Simulation summary

1. hexagonal Sc2Si [P-62m]: hybrid DFT (HSE06) theoretical energy band gap 0.00 eV
2. monoclinic AlGa11 [Cm]: PET-OMAD-S (machine-learned potential) θ_D from elastic constants 248.1 K
3. cubic LiTaOsSi [F-43m]: PET-OMat-S (machine-learned potential) formation energy -0.48 eV per atom
4. rhombohedral NiAuAg2 [R3m]: HSEsol (remark: doubtful) V/N 15.6 Å³/atom
5. hexagonal Ca2PdAuP2 [P-6m2]: DFT-PBEsol elastic tensor component C33 96.54 GPa, elastic tensor component C44 32.08 GPa, direction-averaged ω_p 4.057 eV, intraband plasma frequency ω_p (E ∥ ab) 4.966 eV, direction-averaged ρλ 25.49 10⁻¹⁶ Ω m², ρλ perpendicular to the c-axis 17.05 10⁻¹⁶ Ω m²
6. hexagonal BaPtZn [P-6m2]: DFT (LDA) N(E) within ~0.2 eV of E_F 0.383 states/eV per atom, mean Fermi speed 5.075 10⁵ m/s
7. stannite Cu2HgSnSe4: hybrid DFT (HSE06) formation energy -0.39 eV per atom
8. 4H-SnS2 [P63mc], +4.5% biaxial strain in the (0001) plane, other dimensions held: DFT (LDA) energy difference ΔE with respect to the unstrained lattice 41.61 meV per atom, average in-plane stress (tensile positive) 6.149 GPa